DFT results

We ran HSE06 on a neutral native La interstitial in Ag3LaSb2 (P-3m1) (cell size N_atoms = 36) and found that its calculated energy gap between occupied and unoccupied states is 0.000 eV.

When CuTeSe (P213) is calculated with PBEsol, the volume is 20.6 A^3/atom.

When the AuPt2Ru (11-20) surface (R-3m) (6.9 Å thick) is calculated with r²SCAN, the calculated Eg is 0.00 eV.

When a substitutional Po impurity at the S site in Mg2OS (Pmmn) (1/8 substitution) is calculated with LDA (remark: doubtful: it includes the strain energy of another functional's geometry), the energy of substitution is 3.17 eV.

When a neutral vacancy on the In sublattice (site 3 of 5) in GaIn5P3As3 (Cm) (36-atom supercell, elemental reference states) is calculated with r²SCAN+rVV10+SOC (remark: doubtful: it includes the strain energy of another functional's geometry), the defect formation enthalpy ΔHf is 4.40 eV.

When a neutral interstitial Ar atom in Pt3SrP (C2/m) (30-atom supercell, elemental reference states) is calculated with rev-vdW-DF2 (remark: doubtful: it includes the strain energy of another functional's geometry), the defect formation enthalpy ΔHf is 4.62 eV.

We ran HSE06 on CsKGeF6 (C2) and found that its volume is 21.5 A^3/atom.

When Sn substituting for Ta in monoclinic LaTaO4 (P21/c) (12.5% Sn) is calculated with N12, the total magnetization of the cell is 1.001 μ_B and the largest local spin magnetic moment μ_spin is 0.413 μ_B.

When a neutral interstitial N atom in Ir6Nb7 (R-3m) (cell size N_atoms = 52) is calculated with r²SCAN+SOC, the N(E) within ~0.4 eV of EF is 0.758 states/eV per atom.

When a neutral vacancy on the N sublattice in Al2InBN4 (P-42m) (cell size N_atoms = 32) is calculated with DSH, the calculated widest gap in the density of states around EF is 2.453 eV, the calculated energy gap between occupied and unoccupied states is 1.107 eV, the total magnetization of the cell is 1 μ_B and the largest local spin magnetic moment μ_spin is 0.095 μ_B.

We ran PBEsol+DMFT on NbC (niobium carbide) (P-6m2) and found that its maximum long-time d-shell magnetic moment in the paramagnetic phase is 0.111 μ_B, its largest instantaneous d-electron local moment is 1.660 μ_B and its ratio of the quasiparticle effective mass to the band mass is 1.083.

We ran r²SCAN on MgScAg10 (Imm2) and found that its N(E) within ~0.4 eV of EF is 0.390 states/eV per atom and its excess enthalpy over a mechanical mixture of P-62m ScAg5 and P-62m MgAg5 is 8.631 meV/atom.

We ran MS-B86bl on the (001) surface of WPt3 (Pmmn) (9.7 Å film) (remark: doubtful: it includes the strain energy of another functional's geometry) and found that its E_surf is 2.00 J/m².

When a neutral vacancy on the Cd sublattice (site 1 of 2) in Zn3Cd2MgTe6 (Cm) (cell size N_atoms = 36) is calculated with HSE06 (remark: doubtful: the moment doesn't fit the electron count, so bands are partly filled on this k-mesh), the calculated widest gap in the density of states around EF is 1.629 eV, the calculated energy gap between occupied and unoccupied states is 0.000 eV, the total magnetization of the cell is 1.25 μ_B and the largest local spin magnetic moment μ_spin is 0.193 μ_B.

When a sheet of SnTiZrS6 (R3) (2L) is calculated with rVV10 (remark: doubtful: the cells may differ in a second way, such as a distortion that only some of them made, so their differences needn't come from the stated change), the calculated lowest direct band-gap energy E_dir is 0.904 eV.

When a substitutional Co impurity at the Al site in D0c AlPt3 (1/8 substitution) is calculated with LDA, the N(E) within ~0.4 eV of EF is 0.688 states/eV per atom, the spin polarization near the Fermi level is -17.50 % and the largest local spin magnetic moment μ_spin is 2.150 μ_B.

We ran MS2 on AuAgCo4Zr6 (I4/mmm) (remark: doubtful: the cells may be in different spin or electronic states, so their differences needn't come from the stated change) and found that its N(E) within ~0.4 eV of EF is 1.142 states/eV per atom.

We ran PBEsol on Nb2MoCrN4 (Pm) and found that its N(E) within ~0.4 eV of EF is 0.370 states/eV per atom and its largest local spin magnetic moment μ_spin is 1.723 μ_B.

We ran LDA on the In2Tl3I5 (100) surface (C2/m) (14.0 Å thick) (remark: doubtful: the cells may differ in a second way, such as a distortion that only some of them made, so their differences needn't come from the stated change) and found that its ionization potential is 5.61 eV.

We ran r²SCAN on a neutral vacancy on the Zn sublattice (site 2 of 3) in Zn7MgO8 (I-42m) (32-atom supercell, elemental reference states) and found that its defect formation enthalpy ΔHf is 6.04 eV.

When Y3Sc2AlIn2N8 (P2/m) is calculated with MACE-MPA-0 (machine-learned potential), the volume is 12.7 A^3/atom.

When the Co2Ir2Ru (0001) surface (R-3m) (10.5 Å thick) is calculated with PBEsol, the E_surf is 2.19 J/m².

When a substitutional Hf impurity at the Ru site in Al2Ru (I4/mmm) (1/9 substitution) is calculated with r²SCAN (remark: doubtful: the moment doesn't fit the electron count, so bands are partly filled on this k-mesh), the total magnetization of the cell is 2.37 μ_B and the largest local spin magnetic moment μ_spin is 0.664 μ_B.

We ran HSE06 on CoV15 (Cmmm) (remark: doubtful: it relaxed to a cell whose proportions differ from the given one's by over 8%) and found that its N(E) within ~0.4 eV of EF is 0.900 states/eV per atom.

When SnTe2 (P-3m1) is calculated with SG4, the N(E) within ~0.4 eV of EF is 0.557 states/eV per atom.

We ran HSE06 on a substitutional Ga impurity at the Zn site in ZnSeO3 (zinc selenite) (Pnma) (1/8 substitution) (remark: doubtful: a missing or small moment may come from starting with too little spin, or none) and found that its calculated widest gap in the density of states around EF is 3.503 eV and its calculated energy gap between occupied and unoccupied states is 0.000 eV.

We ran r²SCAN on a neutral Pd-on-As antisite in Pd2CuAs (Fm-3m) (32-atom cell) and found that its N(E) within ~0.4 eV of EF is 0.486 states/eV per atom.

When the TaHf2C2N (11-20) surface (P3m1) (8.0 Å thick) is calculated with r²SCAN, the E_surf is 3.35 J/m².

We ran SevenNet-l3i5 (machine-learned potential) on InPdGd (P-62m) and found that its volume is 22.6 A^3/atom.

When Ga2AlInAs2P2 (Pm) is calculated with WC, the excess enthalpy over a mechanical mixture of Pmm2 InGa3As2P2 and Pmm2 InAl3As2P2 is 0.479 meV/atom.

We ran r²SCAN on a neutral vacancy on the Ni sublattice in NiFeCoO4 (Imma) (cell size N_atoms = 28) and found that its total magnetization of the cell is 24 μ_B and its largest local spin magnetic moment μ_spin is 3.749 μ_B.

When a substitutional Si impurity at the Sn site in SrSnO3 (strontium stannate) (Cmcm) (1/6 substitution) is calculated with r²SCAN, the unit-cell edge length a is 3.136 Å, the b-axis lattice constant is 10.72 Å, the lattice parameter c is 7.600 Å, the average nearest-neighbor distance at the 6-coordinate dopant site is 1.874 Å and the atomic volume change ΔΩ/Ω0 is -3.508 %.